Computed values

Within LDA, SnSiGe2O8 (space group #10) ([001]–[010] shear strain: +3.38%) is found to have a hole mass (harmonic mean over directions) of 1.425 m_e, an energy relative to the unstrained cell of 5.043 meV/atom and a shear stress of 5.109 GPa.